Calculated properties

Calculations on bis(ethylcyclopentadienyl)ruthenium adsorbed on a full inhibitor layer of acetic acid (bound by AcOH → C2H3O* + O* + ½ H2; 3.9 per nm²) on bare (110) face of molybdenum (surface cell area 1.54 nm²) with r2SCAN+rVV10 yield a shortest distance from the molecule's H to an inhibitor's O of 2.40 Å, a height of the precursor's Ru relative to the undisturbed layer's topmost non-H atom of 1.9 Å and a net QTAIM (Bader) charge of the adsorbed species of 0.01 e.

With r2SCAN+rVV10, we obtain for tricarbonyl(trimethylenemethane)ruthenium adsorbed on a full inhibitor layer of trimethoxy(propyl)silane (bound by Si(nPr)(OMe)3 + H* → SiC5H13O2* + CH4O; 2.0 per nm²) on amorphous WO3 with 4.1 OH per nm² (a model of tungsten's native oxide) (1.46 nm² cell) (remark: one patch of a glass that a learned potential made) a shortest distance from the molecule's H to an inhibitor's O of 2.48 Å, a height of the precursor's Ru relative to the undisturbed layer's topmost non-H atom of 1.1 Å and a net QTAIM (Bader) charge of the adsorbed species of 0.00 e.

With r2SCAN+rVV10, we obtain for bis(2,4-dimethylpentadienyl)ruthenium adsorbed on a full inhibitor layer of acetylacetone (enol) (bound by Hacac → C5H7O2* + ½ H2; 2.5 per nm²) on bare (0001) face of ruthenium (surface cell area 1.57 nm²) a shortest distance from the molecule's H to an inhibitor's O of 2.52 Å, a height of the precursor's Ru relative to the undisturbed layer's topmost non-H atom of 0.9 Å and a net QTAIM (Bader) charge of the adsorbed species of 0.01 e.

With r2SCAN+rVV10, we obtain for (cyclopentadienyl)tris(dimethylamido)hafnium adsorbed on a full inhibitor layer of methanesulfonic acid (bound by MeSO3H → CH3SO3* + ½ H2; 5.4 per nm²) on bare (111) face of copper (surface cell area 1.48 nm²) (remark: the reference layer relaxed to a lower form) a shortest distance from the molecule's H to an inhibitor's O of 2.45 Å, a height of the precursor's Hf relative to the undisturbed layer's topmost non-H atom of 3.8 Å and a net QTAIM (Bader) charge of the adsorbed species of 0.03 e.

Calculations on (2,4-dimethylpentadienyl)(ethylcyclopentadienyl)ruthenium adsorbed on a full inhibitor layer of butylphosphonic acid (bound by BuPO3H2 + OH* → PC4H10O3* + H2O; 3.4 per nm²) on a-SiO2 with a surface OH coverage of 4.1 per nm² (surface cell area 1.45 nm²) with r2SCAN+rVV10 (remark: one patch of a glass that a learned potential made; the slab has a lower form) yield a shortest distance from the molecule's H to an inhibitor's O of 2.44 Å, a height of the precursor's Ru relative to the undisturbed layer's topmost non-H atom of 0.0 Å and a net QTAIM (Bader) charge of the adsorbed species of 0.02 e.

Calculations on bis(ethylcyclopentadienyl)ruthenium adsorbed on a full inhibitor layer of ethanol (bound by EtOH + OH* → C2H5O* + H2O; 4.7 per nm²), less one molecule per cell, on a-Ta2O5 with a surface OH coverage of 4.7 per nm² (surface cell area 1.27 nm²) with r2SCAN+rVV10 (remark: one patch of a glass that a learned potential made; the slab has a lower form) yield a shortest distance from the molecule's H to an inhibitor's O of 2.22 Å, a height of the precursor's Ru relative to the undisturbed layer's topmost non-H atom of 1.0 Å and a net QTAIM (Bader) charge of the adsorbed species of 0.02 e.

With r2SCAN+rVV10, we obtain for dichlorobis(cyclopentadienyl)hafnium adsorbed on a full inhibitor layer of acetic acid (bound by AcOH + OH* → C2H3O2* + H2O; 6.7 per nm²), less one molecule per cell, on amorphous HfO2 with 6.7 OH per nm² (1.19 nm² cell) (remark: a better pose may have been missed; one patch of a glass that a learned potential made) a shortest distance from the molecule's H to an inhibitor's O of 2.19 Å, a height of the precursor's Hf relative to the undisturbed layer's topmost non-H atom of 2.3 Å and a net QTAIM (Bader) charge of the adsorbed species of 0.00 e.

Calculations on tricarbonyl(cycloheptatriene)molybdenum adsorbed on a full inhibitor layer of acetic acid (bound by AcOH → C2H3O2* + ½ H2; 7.4 per nm²) on bare (110) face of tungsten (surface cell area 1.48 nm²) with r2SCAN+rVV10 yield a shortest distance from the molecule's H to an inhibitor's O of 2.12 Å, a height of the precursor's Mo relative to the undisturbed layer's topmost non-H atom of 4.1 Å and a net QTAIM (Bader) charge of the adsorbed species of -0.09 e.

Calculations on tricarbonyl(cycloheptatriene)molybdenum adsorbed on a full inhibitor layer of acetic acid (bound by AcOH + OH* → C2H3O2* + H2O; 5.4 per nm²) on a-Al2O3 with a surface OH coverage of 7.2 per nm² (surface cell area 1.11 nm²) with r2SCAN+rVV10 (remark: one patch of a glass that a learned potential made; the reference layer relaxed to a lower form; the slab has a lower form) yield a shortest distance from the molecule's H to an inhibitor's O of 2.38 Å, a height of the precursor's Mo relative to the undisturbed layer's topmost non-H atom of 2.5 Å and a net QTAIM (Bader) charge of the adsorbed species of -0.01 e.

With r2SCAN+rVV10, we obtain for tricarbonyl(1,3-cyclohexadiene)ruthenium adsorbed on a full inhibitor layer of acetylacetone (enol) (bound by Hacac + NH2* → C5H7O2* + NH3; 3.4 per nm²) on amorphous Si3N4 with 4.3×10¹⁴ cm⁻² NH2 and 4.3×10¹⁴ cm⁻² NH (surface cell area 1.16 nm²) (remark: one patch of a glass that a learned potential made; the slab has a lower form) a shortest distance from the molecule's H to an inhibitor's O of 2.38 Å, a height of the precursor's Ru relative to the undisturbed layer's topmost non-H atom of 2.3 Å and a net QTAIM (Bader) charge of the adsorbed species of -0.01 e.

With r2SCAN+rVV10, we obtain for bis(ethylcyclopentadienyl)ruthenium adsorbed on a full inhibitor layer of acetic acid (bound by AcOH → C2H3O2* + ½ H2; 6.8 per nm²), less one molecule per cell, on bare (0001) face of cobalt (surface cell area 1.47 nm²) a shortest distance from the molecule's H to an inhibitor's O of 2.40 Å, a height of the precursor's Ru relative to the undisturbed layer's topmost non-H atom of 4.2 Å and a net QTAIM (Bader) charge of the adsorbed species of 0.00 e.

With r2SCAN+rVV10, we obtain for tricarbonyl(trimethylenemethane)ruthenium adsorbed on a full inhibitor layer of acetic acid (bound by AcOH + OH* → C2H3O2* + H2O; 3.8 per nm²) on disordered RuO2 layer on Ru(0001), with 3.8 OH per nm² (a model of ruthenium's native oxide) (1.57 nm² cell) (remark: one patch of a glass that a learned potential made) a shortest distance from the molecule's H to an inhibitor's O of 2.51 Å, a height of the precursor's Ru relative to the undisturbed layer's topmost non-H atom of 0.5 Å and a net QTAIM (Bader) charge of the adsorbed species of 0.01 e.